tetragonal Mn$_2$Pt$_{10}$AsP (I4/mmm, tetragonal), spin polarization neglected by TPSS (remark: doubtful: it includes the strain energy of another functional's geometry) => E − E$_{FM}$ (FM-initialized reference) 2131 meV per Mn atom
trigonal HgMn$_3$Se$_3$Te (P3m1, trigonal), spin polarization neglected by DFT-LDA (remark: doubtful: it includes the strain energy of another functional's geometry) => E − E$_{FM}$ (FM-initialized reference) 944.7 meV per Mn atom
cubic Rb$_2$MgMnF$_6$ (rubidium magnesium manganese fluoride) (Fm$\bar{3}$m, cubic), spin polarization neglected by MS2 (remark: doubtful: it includes the strain energy of another functional's geometry) => E − E$_{FM}$ (FM-initialized reference) 2572 meV per Mn atom
Ba3Mn2S6 (I4/mmm), no spin by GGA-PBEsol (remark: doubtful) => E − E$_{FM}$ (FM-initialized reference) 1036 meV per Mn atom
Ag1 Br6 K2 Mn1 (C2/m), NSP calculation by GGA-PBEsol => E − E$_{FM}$ (FM-initialized reference) 1860 meV per Mn atom
monoclinic MnPt$_2$Se$_6$ (manganese platinum selenide) (C2/m, monoclinic), spin polarization neglected by r2SCAN+rVV10 => E − E$_{FM}$ (FM-initialized reference) 2171 meV per Mn atom
Mg2MnCl6 (C2/m), spins alternating (110) planes by rMS-RPBEl (remark: doubtful: it includes the strain energy of another functional's geometry) => E − E$_{FM}$ (FM-initialized reference) -1.69 meV per Mn atom
Mn2AlSi (I4/mmm), no spin by RPA@PBEsol (remark: doubtful: it includes the strain energy of another functional's geometry) => E − E$_{FM}$ (FM-initialized reference) 158.3 meV per Mn atom
tetragonal MnGaSn intermetallic (I4/mmm, tetragonal), ferromagnetic (100) planes stacked antiferromagnetically by optB86b-vdW (remark: doubtful: it includes the strain energy of another functional's geometry) => E − E$_{FM}$ (FM-initialized reference) 40.00 meV per Mn atom
rhombohedral Cd$_3$MnTe$_4$ (cadmium manganese telluride) (R3m, rhombohedral), ferromagnetic (10$\bar{1}$0) planes stacked antiferromagnetically by DFT-LDA (remark: doubtful: it includes the strain energy of another functional's geometry) => E − E$_{FM}$ (FM-initialized reference) -102.8 meV per Mn atom
monoclinic Mg$_2$MnIBr$_5$ (Cm, monoclinic), ferromagnetic (110) planes stacked antiferromagnetically by vdW-DF2 (remark: doubtful: it includes the strain energy of another functional's geometry) => E − E$_{FM}$ (FM-initialized reference) -4.54 meV per Mn atom